Relaxed structures from a DFT study of N at the Σ5 (001) twist grain boundary in fcc Rh

They can include metastable forms and reference structures, such as a clean host or a free molecule. Learned potentials proposed many of the starting structures, and made any amorphous part.

A bicrystal and its third vector (NRh150), relaxed in r2SCAN:
151
Lattice="6.0093 6.0093 0.003 -6.0093 6.0093 0.0008 -1.7895 2.9996 29.0865" pbc="T T T"
Rh 1.196 3.608 0.056
Rh 1.197 9.617 0.055
Rh 4.21 6.616 1.849
Rh -1.801 6.614 1.852
Rh 0.628 1.821 2.1
Rh -0.58 4.191 2.097
Rh -4.224 5.398 2.097
Rh 1.786 5.396 2.099
Rh 0.629 7.831 2.098
Rh -3.013 9.039 2.1
Rh 2.997 9.042 2.099
Rh -0.58 10.2 2.101
Rh -1.199 2.397 3.914
Rh -2.394 4.825 3.917
Rh 3.615 4.826 3.92
Rh -0.007 6.017 3.919
Rh -3.589 7.211 3.918
Rh 2.421 7.212 3.915
Rh -1.201 8.405 3.917
Rh -0.007 12.025 3.92
Rh 1.209 3.611 3.955
Rh 1.209 9.618 3.953
Rh 0.606 1.799 5.829
Rh -0.604 4.214 5.827
Rh -4.198 5.42 5.828
Rh 1.809 5.422 5.831
Rh -1.795 6.614 5.827
Rh 4.211 6.615 5.828
Rh 0.607 7.808 5.83
Rh -2.991 9.017 5.83
Rh 3.017 9.017 5.83
Rh -0.601 10.221 5.829
Rh -1.19 2.411 7.725
Rh 1.201 3.612 7.735
Rh -2.405 4.806 7.729
Rh 0.006 6.013 7.733
Rh -3.593 7.222 7.732
Rh 2.415 7.225 7.735
Rh -1.189 8.415 7.728
Rh 1.203 9.617 7.739
Rh -2.408 10.816 7.727
Rh 0.009 12.023 7.727
Rh -0.595 4.222 9.643
Rh -4.202 5.419 9.634
Rh 1.811 5.409 9.637
Rh -1.799 6.604 9.637
Rh 4.206 6.597 9.619
Rh -5.406 7.818 9.623
Rh 0.613 7.816 9.641
Rh -2.995 9.019 9.622
Rh 3.004 9.019 9.642
Rh -0.59 10.239 9.624
Rh -1.2 2.386 11.489
Rh 1.219 3.615 11.541
Rh -2.425 4.814 11.537
Rh 0.034 6.014 11.54
Rh -3.612 7.211 11.535
Rh 2.408 7.197 11.548
Rh -1.197 8.439 11.491
Rh -2.407 10.829 11.546
Rh 0.017 12.018 11.544
Rh 1.209 9.636 11.551
Rh -0.615 4.053 13.363
Rh 4.238 6.628 13.387
Rh -1.781 6.774 13.36
Rh -5.405 7.807 13.379
Rh 0.606 7.856 13.383
Rh -2.998 9.031 13.38
Rh 3.009 8.979 13.385
Rh -0.62 10.208 13.384
Rh -4.243 5.39 13.618
Rh 1.852 5.436 13.619
N -1.194 5.415 14.545
Rh -1.217 2.369 15.468
Rh -1.172 8.463 15.472
Rh 0.165 4.831 15.728
Rh -2.552 5.998 15.727
Rh -4.809 7.217 15.708
Rh 1.25 7.219 15.705
Rh -3.586 9.625 15.715
Rh 2.373 9.622 15.709
Rh 0.021 10.849 15.705
Rh -2.407 12 15.709
Rh -1.793 4.185 17.548
Rh -0.593 6.646 17.55
Rh 3.03 7.82 17.543
Rh 0.593 9.019 17.542
Rh -1.788 10.212 17.547
Rh -0.599 12.637 17.546
Rh -4.22 5.415 17.596
Rh 1.832 5.417 17.599
Rh -2.991 7.831 17.55
Rh -5.403 9.008 17.553
Rh -0.003 4.813 19.449
Rh -2.383 6.019 19.446
Rh -1.187 2.41 19.456
Rh -4.797 7.215 19.469
Rh 1.211 7.224 19.453
Rh -1.196 8.423 19.457
Rh -3.598 9.626 19.47
Rh 2.413 9.615 19.45
Rh -0.01 10.817 19.471
Rh -2.377 12.034 19.472
Rh -1.799 4.213 21.353
Rh -4.195 5.416 21.358
Rh 1.808 5.417 21.361
Rh -0.586 6.618 21.361
Rh -2.994 7.812 21.355
Rh 3.012 7.814 21.354
Rh -5.401 9.027 21.359
Rh 0.612 9.025 21.355
Rh -1.799 10.22 21.363
Rh -0.586 12.63 21.367
Rh 0.016 4.817 23.262
Rh -2.393 6.01 23.258
Rh -4.799 7.226 23.258
Rh 1.21 7.227 23.261
Rh -7.209 8.422 23.26
Rh -1.198 8.419 23.259
Rh -3.595 9.622 23.259
Rh 2.415 9.622 23.257
Rh 0.017 10.823 23.263
Rh -2.394 12.021 23.264
Rh -1.785 4.216 25.155
Rh -4.198 5.425 25.158
Rh -0.592 6.618 25.158
Rh -2.993 7.813 25.157
Rh 3.015 7.812 25.161
Rh -5.407 9.019 25.16
Rh 0.603 9.019 25.161
Rh -1.783 10.225 25.16
Rh -4.198 11.432 25.162
Rh -0.593 12.627 25.158
Rh -3.595 9.621 27.036
Rh 2.416 9.621 27.036
Rh 0.006 4.828 27.072
Rh -2.381 6.022 27.07
Rh -4.809 7.216 27.069
Rh 1.2 7.215 27.072
Rh -7.197 8.408 27.071
Rh -1.187 8.408 27.075
Rh 0.007 10.837 27.073
Rh -2.381 12.03 27.075
Rh -1.808 4.193 28.89
Rh -4.174 5.4 28.884
Rh -3.015 7.833 28.891
Rh 2.993 7.833 28.895
Rh -5.384 9.044 28.891
Rh 0.627 9.044 28.89
Rh -1.808 10.202 28.894
Rh -4.175 11.408 28.889

A bicrystal and its third vector (NRh75), relaxed in r2SCAN:
76
Lattice="6.0093 0 0.0016 0 6.0093 0.0024 -1.7872 3.0021 29.1579" pbc="T T T"
Rh 1.197 3.606 0.054
Rh 4.212 0.61 1.848
Rh 0.631 1.826 2.097
Rh 3.001 3.036 2.097
Rh 5.433 4.196 2.1
Rh 1.79 5.401 2.099
Rh 2.425 1.207 3.914
Rh 4.813 2.401 3.916
Rh 3.619 4.829 3.919
Rh -0.004 6.022 3.919
Rh 1.212 3.614 3.952
Rh 4.216 0.61 5.825
Rh 0.61 1.803 5.828
Rh 3.022 3.013 5.828
Rh 5.411 4.216 5.827
Rh 1.815 5.426 5.828
Rh 2.418 1.22 7.733
Rh 4.824 2.412 7.727
Rh 1.208 3.613 7.737
Rh 3.605 4.812 7.727
Rh 0.013 6.017 7.727
Rh 0.606 1.815 9.629
Rh 3.021 3.011 9.628
Rh -0.586 4.237 9.632
Rh 1.813 5.418 9.639
Rh 4.209 6.599 9.629
Rh 2.406 1.203 11.538
Rh 4.814 2.412 11.479
Rh 1.218 3.622 11.544
Rh 3.589 4.821 11.538
Rh 0.038 6.015 11.539
Rh 0.628 1.818 13.397
Rh 2.995 3.011 13.396
Rh -0.612 4.065 13.385
Rh 4.235 6.77 13.386
Rh 1.813 5.418 13.61
N 4.819 5.419 14.581
Rh 4.819 2.414 15.55
Rh 2.411 3.597 15.765
Rh 0.161 4.836 15.775
Rh 3.468 5.999 15.776
Rh 1.218 7.238 15.762
Rh 3.024 1.819 17.617
Rh 0.606 3.006 17.618
Rh 4.222 4.189 17.622
Rh -0.593 6.648 17.62
Rh 1.815 5.418 17.681
Rh -1.188 2.415 19.524
Rh 2.413 3.621 19.532
Rh -0.009 4.811 19.53
Rh 3.639 6.027 19.53
Rh 1.217 7.215 19.534
Rh 0.615 3.018 21.426
Rh 4.215 4.213 21.431
Rh 1.815 5.419 21.431
Rh -0.583 6.623 21.436
Rh 3.016 7.817 21.426
Rh -1.195 2.414 23.331
Rh 2.419 3.616 23.328
Rh 0.021 4.818 23.334
Rh 3.619 6.014 23.334
Rh 1.213 7.23 23.331
Rh 0.607 3.013 25.232
Rh 4.229 4.219 25.229
Rh 1.815 5.427 25.232
Rh -0.588 6.621 25.228
Rh 3.02 7.814 25.232
Rh 2.419 3.614 27.106
Rh 0.01 4.831 27.143
Rh 3.633 6.024 27.145
Rh 1.204 7.218 27.142
Rh -1.183 8.41 27.146
Rh 0.631 3.037 28.959
Rh 4.206 4.196 28.964
Rh 1.839 5.401 28.958
Rh 2.997 7.835 28.966
